DFT results

formula & symmetry & system & method & remark & result \\
\hline
Al₅GaN₆ & - & (10-10)-oriented film, t_film ≈ 9 Å, surface ∥ parent {11-20}_hex, In replacing the outermost Al & DFT (PBEsol) & - & mean NN distance 1.931 Å; distance between the outermost atomic planes 8.369 Å; separation between a replacement atom and the closest atom in the rest of the thin film 2.118 Å \\
Si₂CGe(11-20) surface & R3m & film thickness 8.4 Å & DFT (PBEsol) & - & mean NN distance 2.018 Å; distance between the top and bottom atomic planes of the slab 8.272 Å; shortest nearest-neighbor distance 1.831 Å \\
hexagonal ReB2 & P63/mmc & (10-10) surface, 10.0 Å film & DFT (PBEsol) & - & mean NN distance 1.913 Å; distance between the top and bottom atomic planes of the slab 8.060 Å; shortest nearest-neighbor distance 1.720 Å \\
ordered ZnSe₀.₈Te₀.₂(100) surface & I-4m2 & film thickness 4.1 Å & DFT (PBE) & - & mean NN distance 2.420 Å; distance between the top and bottom atomic planes of the slab 3.021 Å; shortest nearest-neighbor distance 2.392 Å \\
Co₂Pd(11-20) surface & P-3m1 & film thickness 3.9 Å & DFT (PBE) & - & mean NN distance 2.404 Å; distance between the top and bottom atomic planes of the slab 2.771 Å; shortest nearest-neighbor distance 2.244 Å \\
BiSb(11-20) surface & R3m & film thickness 8.9 Å & DFT (PBEsol) & - & mean NN distance 2.979 Å; distance between the top and bottom atomic planes of the slab 7.061 Å; shortest nearest-neighbor distance 2.974 Å \\
TaGa₂Al & - & (100)-oriented film, about 8 Å thick, with indium in place of the outermost aluminum & DFT (PBEsol) & - & mean NN distance 2.711 Å; distance between the outermost atomic planes 6.364 Å; separation between a replacement atom and the closest atom in the rest of the thin film 2.867 Å \\
NiO₈Cl₂ & R-3 & two-dimensional structure, 2L & rev-vdW-DF2 & - & mean NN distance 1.512 Å; distance between the outermost atomic planes 13.71 Å; average spacing between adjacent layers 7.353 Å \\
YCrO₃(001) surface & Pnma & film thickness 5.2 Å & DFT (PBEsol) & not the ground state & mean NN distance 1.964 Å; distance between the top and bottom atomic planes of the slab 4.262 Å; shortest nearest-neighbor distance 1.887 Å \\
3R-ZrCl₂ & - & two-dimensional structure, 1 ML & PBE+D3(BJ) & - & mean NN distance 2.594 Å; distance between the outermost atomic planes 3.436 Å; unit cell dimension a 3.368 Å \\
BiSb₃Te₆ & Cm & two-dimensional structure, 1 ML & PBE+D3(BJ) & - & mean NN distance 3.020 Å; distance between the outermost atomic planes 7.476 Å; unit cell dimension a 4.263 Å; b 7.395 Å \\
HgTe & - & (110)-oriented film, about 12 Å thick, with sulfur in place of the outermost tellurium & DFT (PBEsol) & - & mean NN distance 2.660 Å; distance between the outermost atomic planes 8.787 Å; separation between a replacement atom and the closest atom in the rest of the thin film 2.548 Å \\
hexagonal close-packed Y(10-11) surface & - & film thickness 8.2 Å & DFT (PBEsol) & - & mean NN distance 3.396 Å; distance between the top and bottom atomic planes of the slab 5.634 Å; shortest nearest-neighbor distance 3.382 Å \\
AuGa₂(111) surface & Fm-3m & film thickness 7.2 Å & DFT (PBE) & - & mean NN distance 2.672 Å; distance between the top and bottom atomic planes of the slab 5.243 Å; shortest nearest-neighbor distance 2.660 Å \\
CdCl2-type CdBr₂ & - & two-dimensional structure, 1 ML & PBE+D3(BJ) & - & mean NN distance 2.797 Å; distance between the outermost atomic planes 3.175 Å; unit cell dimension a 3.989 Å \\
HfZrS2Se2 & C2/m & sheet, 2 layers & PBE+D3(BJ) & - & mean NN distance 2.593 Å; distance between the outermost atomic planes 9.252 Å; average spacing between adjacent layers 5.974 Å \\